| formula | space group | case | functional | remark | result |
|---|---|---|---|---|---|
| Ba2ZnO3 | Immm | - | r2SCAN | - | wavenumber of the lowest-lying optical phonon at the Brillouin zone centre (negative if imaginary) -92.25 cm-1 |
| Sr2AsCl | R-3m | - | BEEF-vdW | - | wavenumber of the lowest-lying optical phonon at the Brillouin zone centre (negative if imaginary) 74.11 cm-1 |
| Y2Co2Cu | Immm | with the lattice vectors of Y2Ir2Cu | r2SCAN | doubtful | wavenumber of the lowest-lying optical phonon at the Brillouin zone centre (negative if imaginary) -276.4 cm-1 |
| CaPtAs2O8 | C2/m | - | r2SCAN | - | wavenumber of the lowest-lying optical phonon at the Brillouin zone centre (negative if imaginary) 52.90 cm-1; direction-averaged optical dielectric constant 3.961; directionally averaged long-wavelength refractive index 1.990 |
| MgCu2SiS4 | I-42m | (001) biaxial strain, ε = +0.75% | PBEsol | - | wavenumber of the lowest-lying optical phonon at the Brillouin zone centre (negative if imaginary) 83.00 cm-1; direction-averaged optical dielectric constant 6.948; directionally averaged long-wavelength refractive index 2.636; signed birefringence (nε − nω) 0.070 |
| ZrRu3C | Pm-3m | - | r2SCAN | - | wavenumber of the lowest-lying optical phonon at the Brillouin zone centre (negative if imaginary) 156.5 cm-1; electron-phonon mass enhancement parameter λ 0.194; average distance an electron travels between collisions at 300 K 19.64 nm |
| La2Fe2Al2C | C2/m | +1.6% biaxial strain in the (001) plane | HSE06 | - | wavenumber of the lowest-lying optical phonon at the Brillouin zone centre (negative if imaginary) 103.8 cm-1 |
| Zn3HgS3Te | Pmm2 | - | PBEsol | - | wavenumber of the lowest-lying optical phonon at the Brillouin zone centre (negative if imaginary) 20.84 cm-1 |
| CdZn3Se3Te | Cm | -1.5% uniaxial strain along [001] | Stillinger-Weber (force field) | - | wavenumber of the lowest-lying optical phonon at the Brillouin zone centre (negative if imaginary) 70.22 cm-1 |
| Nb2Pt | I4/mcm | (001) biaxial strain, ε = -0.8% | PBEsol | - | wavenumber of the lowest-lying optical phonon at the Brillouin zone centre (negative if imaginary) 90.17 cm-1 |
| NbNiPt | C2/c | +4.5% biaxial strain in the (001) plane | r2SCAN | - | wavenumber of the lowest-lying optical phonon at the Brillouin zone centre (negative if imaginary) 76.74 cm-1 |
| NiAl | Cmcm | - | PBEsol | - | wavenumber of the lowest-lying optical phonon at the Brillouin zone centre (negative if imaginary) 67.32 cm-1 |